Calculated properties

We ran HSE06 hybrid DFT on a (001)-oriented Cu2Li2S4Ti surface [I-42m] (5.6 Å thick layer) and found that its surface energy per unit area is 0.4 J m-2.

We ran r²SCAN+SOC on a (001)-oriented Au3In surface [Pmmn] (10.3 Å thick layer) (remark: doubtful: it includes the strain energy of another functional's geometry) and found that its surface energy per unit area is 0.7 J m-2.

We ran DFT (PBEsol) on a (100)-oriented Na2PdSe2 surface [Cmc2_1] (3.7 Å thick layer) and found that its surface energy per unit area is 0.6 J m-2.

We ran r²SCAN+SOC on a (001)-oriented C3Hf2Ta2 surface [C2/m] (10.6 Å thick layer) and found that its surface energy per unit area is 2.5 J m-2.